First-principles data

methylated amorphous SiO2 (a model of SiOCH), with 2.8 Si-CH3 and 1.4 OH per nm², reaction nPrCOOH → C4H7O2* + H* (by O-H scission, opening one of the surface's Si-O bonds; nPrCOOH = butanoic acid), 1.45 nm² cell / r2SCAN+rVV10 (remark: one patch of a glass that a learned potential made; the slab may have a lower form) / d_TS(H–O) of the bond formed in the reaction: 1.24 angstrom / d_TS(O–Si) of the bond formed in the reaction: 1.86 angstrom / O–H separation at the saddle point for the bond that breaks: 1.17 angstrom / O–Si separation at the saddle point for the bond that breaks: 1.86 angstrom / lower limit on the imaginary-mode wavenumber at the TS: 864 1/cm
OH-terminated amorphous Al2O3 (7.2 OH nm⁻²), reaction C4H12NOSi* + H2 → C4H13NOSi + H* at a full inhibitor layer of bis(dimethylamino)dimethylsilane (bound by SiMe2(NMe2)2 + H* → SiC4H12N* + C2H7N; 1.8 per nm²), A = 1.11 nm² per cell / r2SCAN+rVV10 (remark: an unconfirmed saddle; one patch of a glass that a learned potential made; the slab has a lower form) / d_TS(H–O) of the bond formed in the reaction: 0.99 angstrom / d_TS(H–Al) of the bond formed in the reaction: 1.73 angstrom / interatomic H–H distance at the TS for a bond that breaks: 1.61 angstrom / O–Al separation at the saddle point for the bond that breaks: 2.08 angstrom / lower limit on the imaginary-mode wavenumber at the TS: 76 1/cm